| formula | system | method | remark | solute-induced increase in specific grain boundary resistance [fΩ m²] | Sharvin-corrected specific resistance [fΩ m²] | mean electron reflection probability [%] | specific Landauer conductance (per unit area) [×10¹⁵ S/m²] |
|---|---|---|---|---|---|---|---|
| W in place of Si at the (113) twin boundary in C54-phase TiSi₂ | 2.79 solute atoms per nm², axes named a < b < c | PBEsol + Landauer transport | the same calculation in r2SCAN missed its lab check on pure metals' clean boundaries; may not be converged | 0.080 | 1.74 | 51.1 | 0.2935 |